GGA-PBEsol run on La₂FePdO₆ (112̄0) surface (space group R3̄), 5.6 Å thick film (remark: not the ground state) finished: net magnetic moment μ = 0.40 μB per atom
rVV10 run on Pt₄SSe₄Te₃ (space group Cm), neutral antisite S on the Pt sublattice (next to 5 Se and 1 Te), 24-atom cell, chemical potentials of the pure elements (remark: doubtful: it relaxed to a cell whose proportions differ from the given one's by over 8%) finished: energy of formation = 1.61 eV
GGA-PBEsol run on Fe₂Pt (001) surface (space group I4₁/amd), 5.6 Å thick film finished: density of states N(E) averaged over approximately EF ± 0.2 eV = 1.005 states/eV per atom, spin polarization ratio near the Fermi energy = -54.84 %, largest local spin magnetic moment μ_spin = 3.017 μB
vdW-DF-cx run on ilmenite-type zinc metagermanate, Au substituting for Ge, substitution level 1/8 (remark: doubtful) finished: theoretical largest energy gap near the Fermi level = 1.281 eV